Computed values

Formula  Symmetry  Method  Remark  Result
Bi₂GeO₅  #36  DFT (r2SCAN)  -  shear modulus 45 GPa; modulus of elasticity 110 GPa
AlSi/hafnium oxide stack  -  DFT (r2SCAN)  a learned potential made the glass; this method failed a lab check: effective work function on HfO₂  gate electrode EWF 3.39 eV
technetium (0001) [P6₃/mmc] deposited on K₂PtS₂ (001) [Immm], coincidence cell 2  -  r2SCAN+rVV10  this method failed a lab check: work of separation  ideal work of separation (W_sep) 0.557 J m-2
Tl on AlGaSb2(001)  -  DFT (r2SCAN)  -  specific interfacial energy 0.470 J m-2
Cu₃Ir/zirconia stack  -  DFT (r2SCAN)  a learned potential made the glass  Φm,vac (separated metal slab) 4.26 eV; rigid work of separation 1.37 J m-2
C2/m ZnV2O6(001) on P42/mnm TiO2(101)  -  r2SCAN+rVV10 with HSE06 band edges  -  valence band step from the substrate to the film -1.18 eV; conduction band step from the substrate to the film -0.971 eV
Nb₅Ge₃ (101) [I4/mcm] deposited on zinc germanium nitride (010) [Pna2₁]  -  r2SCAN+rVV10  this method failed a lab check: work of separation  ideal work of separation (W_sep) 2.72 J m-2
silver (111) [Fm-3m] on strontium pyroborate (001) [P2₁/c]  -  r2SCAN+rVV10 with HSE06 band edges  this method failed a lab check: a barrier's change between two metals on one substrate  Schottky barrier Φn 2.75 eV; Schottky barrier Φp 3.42 eV